formula & space group & method & result \\
\hline
monoclinic PuCl$_{4}$ & P2/c, No. 13 & r2SCAN+rVV10 & sizes of spin moments (with spin-orbit coupling, Pu) 3.61 μB; net spin moment (with spin-orbit coupling) 3.84 μB per formula unit \\
monoclinic BiRuO$_{4}$ & Pc, No. 7 & DFT-r2SCAN & sizes of spin moments (with spin-orbit coupling, Ru) 1.18 μB \\
Ta4Mn2Si5 & Ibam & DFT-r2SCAN & sizes of spin moments (with spin-orbit coupling, Mn) 2.64 μB \\
TiPdAu6 & C2/m & DFT-r2SCAN & sizes of spin moments (with spin-orbit coupling, Ti) 0.34 μB; net spin moment (with spin-orbit coupling) 0.48 μB per formula unit \\
Pu2OCl3 & C2/m & r2SCAN+U & sizes of spin moments (with spin-orbit coupling, Pu) 4.42 μB \\
monoclinic Ag$_{2}$CuPtO$_{4}$ & P2/m, No. 10 & r2SCAN+U & sizes of spin moments (with spin-orbit coupling, Cu) 0.61 μB \\
monoclinic Li$_{2}$MgPuSe$_{4}$ & P2/m, No. 10 & DFT-r2SCAN & sizes of spin moments (with spin-orbit coupling, Pu) 3.94 μB \\
orthorhombic Sc$_{3}$HfIn$_{4}$ & Pmma, No. 51 & DFT-r2SCAN & sizes of spin moments (with spin-orbit coupling, Sc) 0.44 μB; sizes of spin moments (with spin-orbit coupling, Hf) 0.54 μB; net spin moment (with spin-orbit coupling) 2.49 μB per formula unit \\
tetragonal EuCm(PO$_{4}$)$_{2}$ & I$\bar{4}$m2, No. 119 & DFT-r2SCAN & sizes of spin moments (with spin-orbit coupling, Eu) 5.98 μB; sizes of spin moments (with spin-orbit coupling, Cm) 6.22 μB; net spin moment (with spin-orbit coupling) 6.75 μB per formula unit \\
trigonal PbCdMnF$_{6}$ & P$\bar{3}$1c, No. 163 & r2SCAN+U & sizes of spin moments (with spin-orbit coupling, Mn) 4.27 μB; net spin moment (with spin-orbit coupling) 5.00 μB per formula unit \\
cubic TaCrMn$_{4}$ & F$\bar{4}$3m, No. 216 & DFT-r2SCAN & sizes of spin moments (with spin-orbit coupling, Cr) 3.20 μB; sizes of spin moments (with spin-orbit coupling, Mn) 2.64 μB \\
monoclinic Pb$_{2}$Mn$_{3}$(HPO$_{4}$)$_{2}$(PO$_{4}$)$_{2}$ & P2$_{1}$/c, No. 14 & r2SCAN+U & sizes of spin moments (with spin-orbit coupling, Mn) 4.24 μB \\
rhombohedral CaNiPt$_{2}$ & R$\bar{3}$m, No. 166 & DFT-r2SCAN & sizes of spin moments (with spin-orbit coupling, Ni) 0.41 μB; net spin moment (with spin-orbit coupling) 0.20 μB per formula unit \\
monoclinic AmS$_{2}$ & P2$_{1}$/c, No. 14 & DFT-r2SCAN & sizes of spin moments (with spin-orbit coupling, Am) 5.73 μB; sizes of spin moments (with spin-orbit coupling, S) 0.11 μB; net spin moment (with spin-orbit coupling) 5.84 μB per formula unit \\
thallium jarosite (TlFe$_{3}$(SO$_{4}$)$_{2}$(OH)$_{6}$) & - & r2SCAN+U & sizes of spin moments (with spin-orbit coupling, Fe) 4.04 μB; net spin moment (with spin-orbit coupling) 5.00 μB per formula unit \\